First-principles data

Mg2N3V [Cmc2_1] by r²SCAN => modulus of rigidity 58 GPa, Young's modulus 153 GPa
Au2Ca3La [P2_1/m] by r²SCAN => modulus of rigidity 13 GPa, Young's modulus 36 GPa